{"formula": "germanium nitride (Ge3N4)", "sg": "I-43d", "xc": "PBE", "remark": "doubtful", "directional harmonic mean hole mass ⟨1/m_h*⟩⁻¹ [m_e]": 1.566}
{"formula": "sodium tetrachloroindate (NaInCl4)", "sg": "C2/m", "xc": "PBE+D3(BJ)", "remark": "doubtful", "directional harmonic mean hole mass ⟨1/m_h*⟩⁻¹ [m_e]": 1.553}
{"formula": "MgCdZnO3", "sg": "P3m1", "xc": "PBEsol", "remark": "doubtful", "directional harmonic mean hole mass ⟨1/m_h*⟩⁻¹ [m_e]": 1.065}
{"formula": "gallium phosphide (GaP)", "sg": "R-3m", "case": "4 GPa", "xc": "r²SCAN+D3(BJ)", "directional harmonic mean hole mass ⟨1/m_h*⟩⁻¹ [m_e]": 0.246, "measured": "GaP (F-43m) at ambient pressure: hole mass = 0.6 m_e (weighted average)"}
{"formula": "Sc2PbZrO6", "sg": "Pmn21", "case": "+3% uniaxial strain parallel to [100]", "xc": "PBE", "directional harmonic mean hole mass ⟨1/m_h*⟩⁻¹ [m_e]": 2.215, "E(ε) − E(0) [meV/atom]": 4.882, "uniaxial stress (tension positive) [GPa]": 4.197}
{"formula": "CdZn4S5", "sg": "R3m", "xc": "PBEsol", "directional harmonic mean hole mass ⟨1/m_h*⟩⁻¹ [m_e]": 0.493}
{"formula": "InGa3Se4", "sg": "P3m1", "case": "-1.5% (0001) biaxial strain, out-of-plane dimension fixed", "xc": "r2SCAN", "directional harmonic mean hole mass ⟨1/m_h*⟩⁻¹ [m_e]": 0.272}
{"formula": "B-tantalum pentoxide", "case": "+2.25% (010) biaxial strain, out-of-plane dimension fixed", "xc": "r2SCAN", "directional harmonic mean hole mass ⟨1/m_h*⟩⁻¹ [m_e]": 2.771, "E(ε) − E(0) [meV/atom]": 12.67, "half-trace of the in-plane stress tensor (compression negative) [GPa]": 7.752}
{"formula": "CsTlF3", "sg": "Fm-3m", "xc": "vdW-DF2", "directional harmonic mean hole mass ⟨1/m_h*⟩⁻¹ [m_e]": 1.123}
{"formula": "LaYTa2O8", "sg": "P2", "xc": "PBEsol", "directional harmonic mean hole mass ⟨1/m_h*⟩⁻¹ [m_e]": 2.041}
{"formula": "Cs2NaScF6", "sg": "Fm-3m", "xc": "LDA", "remark": "doubtful", "directional harmonic mean hole mass ⟨1/m_h*⟩⁻¹ [m_e]": 2.809}
{"formula": "brookite titanium dioxide", "xc": "GFN1-xTB (tight binding)", "directional harmonic mean hole mass ⟨1/m_h*⟩⁻¹ [m_e]": 2.793, "measured": "TiO2 (anatase, I41/amd): hole mass = 0.8 m_e"}
{"formula": "Na2HgO2", "sg": "I4/mmm", "case": "biaxially strained by +1.6% in the (001) plane", "xc": "LDA", "remark": "doubtful", "directional harmonic mean hole mass ⟨1/m_h*⟩⁻¹ [m_e]": 1.722}
{"formula": "InCl", "case": "sheet, on the lattice of InBr", "xc": "LDA", "directional harmonic mean hole mass ⟨1/m_h*⟩⁻¹ [m_e]": 0.602}
{"formula": "matlockite (PbFCl)", "sg": "P4/nmm", "xc": "SCAN", "remark": "doubtful", "directional harmonic mean hole mass ⟨1/m_h*⟩⁻¹ [m_e]": 1.451}
{"formula": "Cs2AuCuO2", "sg": "C2/m", "xc": "PBE+U+D4", "directional harmonic mean hole mass ⟨1/m_h*⟩⁻¹ [m_e]": 0.682, "G_H [GPa]": 6.01, "VRH-averaged elastic modulus E [GPa]": 16.26, "polycrystalline Poisson's ratio ν (Hill average)": 0.353, "aggregate compressional wave velocity V_P [km s⁻¹]": 2.205}